Task: estimate the PBE+D3(BJ) result for the (100) surface of Au3In (I4/mmm) (4.1 Å film).
Answer: workfunction 4.36 eV

Q: What does DFT (LDA) give for a nanosheet of MoPI (P63mc) (2L) (remark: doubtful)?
A: The workfunction is 5.31 eV.

Task: estimate the HSEsol result for the (11-20) facet of AlB2P3 (P3m1) (slab thickness = 5.1 Å) (remark: doubtful: the run may have ended in a false, metastable or unconverged electronic or spin state).
Answer: workfunction 5.68 eV

Task: estimate the DFT (PBEsol) result for the (0001) surface of NiSi2 (P-3m1) (15.9 Å film).
Answer: workfunction 5.40 eV
In experiments on NiSi2 (Fm-3m), the work function is 5.03 eV.

Q: What does DFT (LDA) give for the (10-10) facet of YAgPb (P-62m) (slab thickness = 19.6 Å)?
A: The workfunction is 2.98 eV.

Q: What does DFT (PBE) give for a V_Se⁰ center (next to 1 Bi and 2 In) in a sheet of BiInSe3 (20 atoms/cell) (remark: doubtful)?
A: The workfunction is 4.82 eV.

Q: What does DFT (LDA) give for a sheet of HfSnS2Se2 (P2/m) (2 layers)?
A: The workfunction is 6.27 eV.

Task: estimate the DFT (PBEsol) result for the (0 1 0) facet of TaNb (Cmmm) (slab thickness = 4.6 Å).
Answer: workfunction 4.60 eV

Q: What does DFT (r2SCAN) give for the (0 0 1) facet of Mg2ZnSi2 (P2/c) (slab thickness = 6.7 Å)?
A: The workfunction is 3.78 eV.

Task: estimate the DFT (PBE) result for the (10-10) surface of MgAl (R-3m) (3.5 Å film).
Answer: workfunction 3.76 eV

Task: estimate the DFT (LDA) result for the (11-20) facet of RuIr (R-3m) (slab thickness = 8.1 Å).
Answer: workfunction 4.94 eV

Task: estimate the DFT (PBEsol) result for the (0 1 0) facet of HfPdSi (Pnma) (slab thickness = 9.7 Å).
Answer: workfunction 4.49 eV

Q: What does DFT (PBE) give for the (11-20) facet of NiAs-type aluminium arsenide (P63/mmc) (slab thickness = 3.7 Å) (remark: doubtful)?
A: The workfunction is 5.64 eV.

Q: What does DFT (PBE) give for the (1 0 0) facet of PtPdSi2 (Pmn21) (slab thickness = 7.1 Å)?
A: The workfunction is 4.73 eV.

Task: estimate the rSCAN result for the (10-11) facet of trigonal tellurium (slab thickness = 15.8 Å) (remark: doubtful: the cells may differ in a second way, such as a distortion that only some of them made, so their differences needn't come from the stated change).
Answer: workfunction 4.75 eV
When Te (hexagonal, P3121) is measured, the work function is 4.95 eV.

Q: What does DFT (PBE) give for the (0 0 1) facet of Ta2TiC3 (Immm) (slab thickness = 4.7 Å)?
A: The workfunction is 4.18 eV.